Q: What does PBE give for a neutral Cu vacancy in WMoCuAl5 [P4/mmm, tetragonal] (32-atom supercell, referenced to the pure elements)?
A: The defect formation energy is 1.35 eV.